crystal & space group & case & method & formation energy with Fermi level at valence band top (charge +1) [eV] & formation energy with Fermi level at valence band top (charge -1) [eV] \\
\hline
BiSb$_{3}$Se$_{6}$ & P2$_{1}$/m, monoclinic & Se-on-Sb antisite (SeSb), 2e (0.35, 0.25, 0.93), under optimal growth conditions for forming this defect & r2SCAN+rVV10 with HSE06 band edges & 0.64 & 1.15 \\